First-principles data

The reaction O-In(NMe2)2* + H2O → O-In(NMe2)(OH)* + HNMe2 (co-reactant's ligand exchange; following O-H* + In(NMe2)3 → O-In(NMe2)2* + HNMe2; the grafted In is bonded to one O and one OH of the surface) on α-cristobalite SiO2(101) slab with 4.9 single Si–OH groups per square nanometer of surface (in-plane supercell area of 1.63 nm²) was studied in r²SCAN+rVV10 (remark: not checked against measurements; the starting surface has a lower form), where its pre-reaction adsorption energy (negative = energetically favorable) equals -0.81 eV, its final-state energy with the by-product desorbed, referenced to the isolated reactants equals -0.18 eV, its E(adsorbed products before desorption) − E(separated reactants) equals -1.10 eV and its volatile by-product desorption energy equals 0.92 eV. Within HSE06 on r²SCAN geometries, substitutional Cu on the Zn site at a perfect screw dislocation in zinc monosulfide (space group F-43m) (Burgers vector 1/2⟨110⟩, line along ⟨110⟩, core structure: shuffle set, in the middle of a six-membered ring, one defect per 15.2 Å of line) (remark: the same calculation in r2SCAN missed its lab check in Si) is found to have a binding energy to the dislocation in charge state -1 (positive = attractive) of 0.20 eV and a binding energy to the dislocation in charge state 0 (positive = attractive) of 0.53 eV. Within HSE06 on r²SCAN geometries, an O atom (bonded to 2 In and 1 Ga; 3.33 Å from the defect) at interstitial H (charge -1; as H on metal; nearest metals Ga at 1.7 Å, In at 2.3 Å, Ga at 2.9 Å, Ga at 3.2 Å and In at 3.3 Å) in amorphous In-Ga oxide (In:Ga = 3:1) (remark: such values missed their lab check; a learned potential made the glass; usually not the lowest form at this charge) is found to have a ¹⁷O quadrupole coupling constant (C_Q) of 4.79 MHz. Within r²SCAN with a full core hole, an O atom (neighbours Zn at 1.96 Å (which has 4 O), In at 2.17 Å (6 O), In at 2.20 Å (6 O), In at 2.22 Å (6 O)) in non-crystalline In–Ga–Zn oxide with [In]:[Ga]:[Zn] = 2:1:3 (defect-free quenched configuration #1, spectral broadening 1 eV, measured ZnO peak used as the energy calibration standard) (remark: not checked against measurements; a learned potential made the glass) is found to have an absolute height of the 1st of 3 peaks in the oxygen K-edge absorption spectrum of 1.20 Mb, a σ_peak (O K-edge, 2nd of 3 peaks) of 0.87 Mb and an absolute height of the 3rd of 3 oxygen K-edge absorption peaks of 0.38 Mb.